DFT results

When ZrNBr (Pmmn) (on the lattice of ZrNI) is calculated with PBE+D3(BJ), the εs is 17.8.